We ran r2SCAN+rVV10 on RbAgCu$_2$Br$_4$ [I222] and found that its electrons per atom (filled shells, Rb 4p) is 6.0, its band centre from the valence band top (filled shells, Rb 4p) is -10.68 eV, its electrons per atom (filled shells, Ag 4d) is 9.9, its band centre from the valence band top (filled shells, Ag 4d) is -3.00 eV, its electrons per atom (filled shells, Cu 3d) is 9.8 and its band centre from the valence band top (filled shells, Cu 3d) is -1.33 eV.
When OsTe2 [Pa-3] is calculated with DFT-r2SCAN, the electrons per atom (filled shells, Os 5d) is 7.3, the band centre from the Fermi level (filled shells, Os 5d) is -1.77 eV, the electrons per atom (filled shells, Te 5s) is 1.8, the band centre from the Fermi level (filled shells, Te 5s) is -11.72 eV, the electrons per atom (filled shells, Te 5p) is 4.0 and the band centre from the Fermi level (filled shells, Te 5p) is -3.70 eV.
When Ru2In2Ga [P4/mbm] is calculated with DFT-r2SCAN, the electrons per atom (filled shells, Ga 4s) is 1.1, the band centre from the Fermi level (filled shells, Ga 4s) is -6.71 eV, the electrons per atom (filled shells, Ga 4p) is 1.9 and the band centre from the Fermi level (filled shells, Ga 4p) is -3.70 eV.
When Tl$_2$PaCl$_6$ [P2$_1$/c] is calculated with r2SCAN+rVV10, the electrons per atom (filled shells, Cl 3p) is 5.3 and the band centre from the valence band top (filled shells, Cl 3p) is -4.14 eV.
We ran DFT-r2SCAN on YCoGa$_2$ [Pnma] and found that its electrons per atom (filled shells, Y 4d) is 2.1, its band centre from the Fermi level (filled shells, Y 4d) is -2.52 eV, its electrons per atom (filled shells, Co 3d) is 7.9, its band centre from the Fermi level (filled shells, Co 3d) is -1.80 eV, its electrons per atom (filled shells, Ga 4s) is 1.1 and its band centre from the Fermi level (filled shells, Ga 4s) is -6.86 eV.
We ran r2SCAN+rVV10 on HAsO$_2$ [Pna2$_1$] and found that its electrons per atom (filled shells, O 2p) is 4.9 and its band centre from the valence band top (filled shells, O 2p) is -3.63 eV.
We ran r2SCAN+rVV10 on CdAlBiTe [R3m] and found that its electrons per atom (filled shells, Cd 4d) is 10, its band centre from the valence band top (filled shells, Cd 4d) is -8.76 eV, its electrons per atom (filled shells, Al 3p) is 1.8, its electrons per atom (filled shells, Bi 6s) is 1.6, its band centre from the valence band top (filled shells, Bi 6s) is -10.76 eV and its electrons per atom (filled shells, Bi 6p) is 3.7.
We ran DFT-r2SCAN on Ca$_2$Co$_3$As$_4$ [P$\bar{4}$m2] and found that its electrons per atom (filled shells, Co 3d) is 8.0, its band centre from the Fermi level (filled shells, Co 3d) is -1.89 eV, its electrons per atom (filled shells, As 4s) is 1.7, its band centre from the Fermi level (filled shells, As 4s) is -11.63 eV, its electrons per atom (filled shells, As 4p) is 3.9 and its band centre from the Fermi level (filled shells, As 4p) is -3.85 eV.
When SrPb$_5$Br$_{12}$ [C2/m] is calculated with r2SCAN+rVV10, the electrons per atom (filled shells, Pb 6s) is 2.0, the band centre from the valence band top (filled shells, Pb 6s) is -6.34 eV, the electrons per atom (filled shells, Pb 6p) is 1.4, the electrons per atom (filled shells, Br 4p) is 5.4 and the band centre from the valence band top (filled shells, Br 4p) is -1.60 eV.
We ran DFT-r2SCAN on Y3Co4Ge4 [I-43m] and found that its electrons per atom (filled shells, Ge 4p) is 3.1 and its band centre from the Fermi level (filled shells, Ge 4p) is -3.45 eV.
We ran DFT-r2SCAN on La$_2$Rh$_4$ZnP$_3$ [P$\bar{4}$m2] and found that its electrons per atom (filled shells, Zn 3d) is 9.9, its band centre from the Fermi level (filled shells, Zn 3d) is -7.77 eV, its electrons per atom (filled shells, P 3p) is 3.6 and its band centre from the Fermi level (filled shells, P 3p) is -4.53 eV.
We ran r2SCAN+U on Ca$_4$Mn$_4$O$_{11}$ [P2$_1$] and found that its electrons per atom (filled shells, Mn 3d) is 4.9, its band centre from the valence band top (filled shells, Mn 3d) is -3.80 eV, its electrons per atom (filled shells, O 2p) is 5.1 and its band centre from the valence band top (filled shells, O 2p) is -2.64 eV.